DFT results

MgZn2-type ScOs2 by r²SCAN => incompressibility 252 GPa
EuGa2 (Imma, orthorhombic) by r²SCAN => incompressibility 55 GPa